{"compound": "La5Ru3Al2", "space_group": "I213", "system": "r2SCAN structure", "method": "LAK", "ρ₀ × λ, isotropic constant electron mean free path [×10⁻¹⁶ Ω m²]": 30.7}
{"compound": "Pt5InAs", "space_group": "P4/mmm", "system": "r2SCAN structure", "method": "DFT (r2SCAN)", "a-axis ρ₀λ figure of merit in the constant-mean-free-path approximation [×10⁻¹⁶ Ω m²]": 48.7, "ρλ along the c axis at constant λ [×10⁻¹⁶ Ω m²]": 31.9, "resistivity × mean free path (constant MFP, based on direction-averaged conductivity) [×10⁻¹⁶ Ω m²]": 41.4}
{"compound": "θ-copper dialuminide", "method": "TASK", "remark": "not checked against measurements", "a-axis ρ₀λ figure of merit in the constant-mean-free-path approximation [×10⁻¹⁶ Ω m²]": 9.04, "ρλ along the c axis at constant λ [×10⁻¹⁶ Ω m²]": 7.36, "ρλ averaged over directions at constant λ [×10⁻¹⁶ Ω m²]": 8.40}
{"compound": "Ti2Ga3", "space_group": "P4/m", "system": "r2SCAN structure", "method": "r2SCAN + SOC", "a-axis ρ₀λ figure of merit in the constant-mean-free-path approximation [×10⁻¹⁶ Ω m²]": 14.1, "ρλ along the c axis at constant λ [×10⁻¹⁶ Ω m²]": 19.4, "resistivity × mean free path (constant MFP, based on direction-averaged conductivity) [×10⁻¹⁶ Ω m²]": 15.5}
{"compound": "cubic LuNi₄Sn", "space_group": "F4̄3m, #216", "system": "DFT-r2SCAN optimised crystal structure", "method": "DFT (r2SCAN)", "ρ₀ × λ, isotropic constant electron mean free path [×10⁻¹⁶ Ω m²]": 15.8}
{"compound": "tetragonal BaMg₄Si₃", "space_group": "P4/mmm, #123", "system": "DFT-r2SCAN optimised crystal structure", "method": "hybrid DFT (HSE06)", "remark": "its Fermi surface is small, so slight doping could change this greatly", "a-axis ρ₀λ figure of merit in the constant-mean-free-path approximation [×10⁻¹⁶ Ω m²]": 134, "ρλ along the c axis at constant λ [×10⁻¹⁶ Ω m²]": 240, "resistivity × mean free path (constant MFP, based on direction-averaged conductivity) [×10⁻¹⁶ Ω m²]": 157}
{"compound": "orthorhombic lutetium monosilicide (LuSi)", "space_group": "Cmcm, #63", "system": "r2SCAN-relaxed structure, c < a < b", "method": "DFT-PBEsol", "a-axis ρ₀λ figure of merit in the constant-mean-free-path approximation [×10⁻¹⁶ Ω m²]": 43.6, "ρ₀λ product along b (constant mean free path approximation) [×10⁻¹⁶ Ω m²]": 29.8, "ρλ along the c axis at constant λ [×10⁻¹⁶ Ω m²]": 7.41, "resistivity × mean free path (constant MFP, based on direction-averaged conductivity) [×10⁻¹⁶ Ω m²]": 15.7}
{"compound": "CaCo2Si2", "space_group": "I4/mmm", "method": "hybrid DFT (HSE06)", "remark": "not checked against measurements; this method has a lower state, which isn't used", "a-axis ρ₀λ figure of merit in the constant-mean-free-path approximation [×10⁻¹⁶ Ω m²]": 19.7, "ρλ along the c axis at constant λ [×10⁻¹⁶ Ω m²]": 12.4, "ρλ averaged over directions at constant λ [×10⁻¹⁶ Ω m²]": 16.5}